tetragonal FeLaP$_{2}$Ru(100) (I$\bar{4}$m2), 3.9 Å thick film; HISS (remark: doubtful: it includes the strain energy of another functional's geometry); surface energy 1.05 J/m2
monoclinic Li$_{3}$N$_{12}$Na (C2/m); BLYP+D3 (remark: doubtful: it includes the strain energy of another functional's geometry); energy of mixing from LiN3 and NaN3 in the C2/m structure 10.66 meV/atom
monoclinic FLaO$_{3}$Se (P2$_{1}$/m); DFT-r2SCAN; volume 19.5 Å³/atom
rhombohedral Al$_{2}$GaN$_{5}$Sc$_{2}$ (R$\bar{3}$m), neutral Sc on the Al site, 40-atom cell, chemical potentials of the pure elements; DFT-r2SCAN; formation energy -1.29 eV
Ta5Nb4Pd (P4/mmm), neutral Ta vacancy (next to 8 Nb and 6 Ta), 40-atom cell; DFT-r2SCAN; mean outward shift of the defect site's first shell of neighbours -0.014 Å; largest shift of a host atom 0.170 Å
triclinic Ba$_{2}$O$_{6}$SSi$_{2}$Zn (P1), short dopant–dopant distance; r²SCAN+SOC; interaction energy of the pair (negative for attraction) 0.834 eV
TaPt2S3Se3 (P3m1), neutral Pt vacancy (site 2 of 2), 36-atom cell, from the pure elements; rVV10; formation energy 3.20 eV
orthorhombic Hf$_{5}$Sb$_{3}$ (Fmmm); r²SCAN+SOC; density of states within about 0.4 eV of the Fermi level 0.432 states/eV per atom
orthorhombic Ca$_{3}$InMg (Cmcm); DFT-PBEsol; formation energy -0.27 eV/atom
tetragonal H$_{5}$PtRb$_{3}$ (P4/mbm), neutral H vacancy (6-fold site), 36 atoms per supercell; DFT-r2SCAN; net spin moment of the cell 1 μB; largest spin moment on one atom 0.021 μB
SnTiNb2S8 (C2), Li substituting for Sn, 1 in 4; HSE06+D3(BJ); density of states within about 0.4 eV of the Fermi level 0.215 states/eV per atom
Ca3Tl4Al2 (C2/m); DFT-r2SCAN; volume 26.4 Å³/atom